DFT results

Within LAK on r2SCAN geometries, an O atom (bonded to 1 In, 1 Ga and 1 Zn at 1.81 to 2.16 Å) in amorphous 1:3:2 indium-gallium-zinc oxide (defect-free, quenched sample 6) (remark: such values missed their lab check; a learned potential made the glass) is found to have a quadrupole coupling C_Q of ¹⁷O of 4.77 MHz.
An O atom (bonded to 2 In and 2 Zn; 2.84 Å from the defect) at interstitial H (charge -1; as a hydroxyl; nearest metals Zn at 2.5 Å, Zn at 2.5 Å, Zn at 2.7 Å, Ga at 2.8 Å and In at 3.1 Å) in amorphous 1:1:2 indium-gallium-zinc oxide was studied in LAK on r2SCAN geometries (remark: such values missed their lab check; a learned potential made the glass; it may ionize in a larger cell; metals trap two of the electrons, and in HSE06 such forms are almost never as stable as charge +1; includes a lasting rearrangement of the glass; the sign means little, as η is near 1), where its quadrupole coupling C_Q of ¹⁷O equals -1.53 MHz.
Within ωB97M(2) with measured sublimation enthalpies, the reaction Ni(iPr-dad)2(g) + 38 O3(g) → Ni(s) + 12 CO2(g) + 4 HCN(g) + 38 O2(g) + 14 H2O(g) (iPr-dad: 1,4-diisopropyl-1,4-diazabutadiene) (remark: the same calculation in ωB97M-V missed its lab check) is found to have a reaction enthalpy at 298 K of -147.15 eV.
An In atom (bonded to 5 O and 1 H; to 5 O without the defect; 2.28 Å from the defect) at interstitial H (charge -1; as H on metal; nearest metals In at 1.9 Å, In at 2.0 Å, In at 2.3 Å, Ga at 3.2 Å and In at 3.3 Å) in amorphous In-Ga oxide (In:Ga = 2:1) was studied in DFT (r2SCAN) (remark: such values missed their lab check, which had only other elements; a learned potential made the glass; usually not the lowest form at this charge), where its quadrupole coupling C_Q of ¹¹⁵In equals 341 MHz and its field-gradient asymmetry η equals 0.81.
Within DFT (PBEsol), the indium impurity atom on the (111) facet of cubic Ir (Fm-3m) (unreconstructed, with the B step (close-packed, with a triangular microfacet), on the vicinal (332) surface with terraces 12.5 Å wide, one In per 8.1 Å of step, with In in place of a top-layer Ir atom in the terrace's middle) is found to have a height above the unrelaxed terrace of 0.52 Å and a shortest In-Ir distance of 2.81 Å.
the reaction SiHCl3* → SiCl3* + H* on Ni-terminated δ-Ni2Si(100) (b < a < c) with 22.9 Ni per nm² preadsorbed (1.05 nm² cell) was studied in RPBE//rev-vdW-DF2 (remark: the saddle is mainly another motion than the bond's breaking; it binds differently on the clean surface), where its energy of the transition state less that on the clean surface, both relative to the gas equals 0.61 eV.
CH2CO adsorbed on Al/Ru-terminated RuAl(110) was studied in rev-vdW-DF2 (remark: this method missed its lab check; some starts fell apart, so it may be short-lived), where its adsorption energy (negative if bound) equals -2.13 eV and its formation energy (against CH4(g), H2O(g) and H2(g)) equals 1.73 eV.
Within DFT (r2SCAN), C diffusion along the Σ13 (431)[-111] symmetric tilt grain boundary in fcc Cu (remark: this method missed its lab check) is found to have an activation energy including any defect formation (along [-111]) of 0.84 eV, an activation energy including any defect formation (along [2-57]) of 1.12 eV, an activation energy in the easiest direction minus the bulk's of -0.32 eV and an activation energy in the easiest direction minus the bulk's, plus the segregation energy of -1.18 eV.